Task: estimate the HSE06 result for a Sc monovacancy in C-type Sc2O3 (global-minimum configuration found for each charge state) (remark: the supercell may bias an open shell's anisotropy; its two charges lie on unlike sites or axes; not checked against measurements).
Answer: transition level above the valence band top at a hydrostatic volume change of -1.5% (0/-3) 1.823 eV, transition level above the valence band top at a hydrostatic volume change of +1.5% (0/-3) 1.751 eV, transition level above the valence band top at -2% biaxial strain in the (001) plane in the most favourable orientation (0/-3) 1.805 eV, transition level above the valence band top at +2% biaxial strain in the (001) plane in the most favourable orientation (0/-3) 1.675 eV, transition level above the valence band top at -1% strain under uniaxial stress along [110] in the most favourable orientation (0/-3) 1.803 eV and transition level above the valence band top at +1% strain under uniaxial stress along [110] in the most favourable orientation (0/-3) 1.766 eV

Q: What does HSE06 give for an interstitial Ru atom in corundum (Al2O3) (global-minimum configuration found for each charge state) (remark: the supercell may bias an open shell's anisotropy; not checked against measurements)?
A: The transition level above the valence band top at a hydrostatic volume change of -1.5% (+3/+2) is 1.757 eV, the transition level above the valence band top at a hydrostatic volume change of +1.5% (+3/+2) is 1.928 eV, the transition level above the valence band top at -2% biaxial strain in the (001) plane (+3/+2) is 1.861 eV, the transition level above the valence band top at +2% biaxial strain in the (001) plane (+3/+2) is 1.617 eV, the transition level above the valence band top at -1% strain under uniaxial stress along [100] in the most favourable orientation (+3/+2) is 1.852 eV and the transition level above the valence band top at +1% strain under uniaxial stress along [100] in the most favourable orientation (+3/+2) is 1.795 eV.

Q: What does HSE06 give for Mo incorporated on the Zn sublattice in wurtzite ZnO (global-minimum configuration found for each charge state) (remark: not checked against measurements)?
A: The transition level above the valence band top at a hydrostatic volume change of -1.5% (+3/+2) is 1.009 eV, the transition level above the valence band top at a hydrostatic volume change of +1.5% (+3/+2) is 1.172 eV, the transition level above the valence band top at -2% biaxial strain in the (001) plane (+3/+2) is 0.970 eV, the transition level above the valence band top at +2% biaxial strain in the (001) plane (+3/+2) is 1.255 eV, the transition level above the valence band top at -1% strain under uniaxial stress along [100] in the most favourable orientation (+3/+2) is 1.057 eV and the transition level above the valence band top at +1% strain under uniaxial stress along [100] in the most favourable orientation (+3/+2) is 1.096 eV.

Task: estimate the HSE06 result for a defect pair of a Si monovacancy and F incorporated on the O sublattice in α-quartz SiO2 (P3221) (global-minimum configuration found for each charge state) (remark: the supercell may bias an open shell's anisotropy; depends on the cell's size; not checked against measurements).
Answer: transition level above the valence band top at a hydrostatic volume change of -1.5% (0/-1) 3.590 eV, transition level above the valence band top at a hydrostatic volume change of +1.5% (0/-1) 3.601 eV, transition level above the valence band top at -2% biaxial strain in the (001) plane (0/-1) 3.608 eV, transition level above the valence band top at -1% strain under uniaxial stress along [100] in the most favourable orientation (0/-1) 3.610 eV and transition level above the valence band top at +1% strain under uniaxial stress along [100] in the most favourable orientation (0/-1) 3.566 eV

Task: estimate the HSE06 result for a defect pair of Si incorporated on the Hf sublattice and F incorporated on the O sublattice in monoclinic HfO2 (global-minimum configuration found for each charge state) (remark: the supercell may bias an open shell's anisotropy; not checked against measurements).
Answer: transition level above the valence band top at a hydrostatic volume change of -1.5% (+1/0) 4.824 eV and transition level above the valence band top at -1% strain under uniaxial stress along [100] (+1/0) 4.813 eV

Q: What does HSE06 give for a defect pair of an interstitial H atom and a Si monovacancy in zincblende SiGe (ordered alloy, lowest-energy configuration for each charge state) (remark: the spin is unsure; not checked against measurements)?
A: The transition level above the valence band top at a hydrostatic volume change of -1.5% (0/-1) is 0.460 eV, the transition level above the valence band top at a hydrostatic volume change of +1.5% (0/-1) is 0.458 eV, the transition level above the valence band top at -2% biaxial strain in the (001) plane in the most favourable orientation (0/-1) is 0.548 eV, the transition level above the valence band top at +2% biaxial strain in the (001) plane in the most favourable orientation (0/-1) is 0.357 eV, the transition level above the valence band top at -1% strain under uniaxial stress along [110] in the most favourable orientation (0/-1) is 0.488 eV and the transition level above the valence band top at +1% strain under uniaxial stress along [110] in the most favourable orientation (0/-1) is 0.429 eV.

Task: estimate the HSE06 result for an interstitial C atom in wurtzite AlN (global-minimum configuration found for each charge state) (remark: the spin is unsure; not checked against measurements).
Answer: transition level above the valence band top at a hydrostatic volume change of -1.5% (+1/0) 2.798 eV, transition level above the valence band top at a hydrostatic volume change of +1.5% (+1/0) 2.805 eV, transition level above the valence band top at -2% biaxial strain in the (001) plane (+1/0) 2.909 eV, transition level above the valence band top at +2% biaxial strain in the (001) plane (+1/0) 2.616 eV, transition level above the valence band top at -1% strain under uniaxial stress along [100] in the most favourable orientation (+1/0) 2.832 eV and transition level above the valence band top at +1% strain under uniaxial stress along [100] in the most favourable orientation (+1/0) 2.770 eV

Task: estimate the HSE06 result for Mn incorporated on the Si sublattice in β-SiC (global-minimum configuration found for each charge state) (remark: not checked against measurements).
Answer: transition level above the valence band top at a hydrostatic volume change of -1.5% (0/-1) 1.677 eV, transition level above the valence band top at a hydrostatic volume change of +1.5% (0/-1) 1.589 eV, transition level above the valence band top at -2% biaxial strain in the (001) plane in the most favourable orientation (0/-1) 1.711 eV, transition level above the valence band top at +2% biaxial strain in the (001) plane in the most favourable orientation (0/-1) 1.327 eV, transition level above the valence band top at -1% strain under uniaxial stress along [110] in the most favourable orientation (0/-1) 1.595 eV and transition level above the valence band top at +1% strain under uniaxial stress along [110] in the most favourable orientation (0/-1) 1.575 eV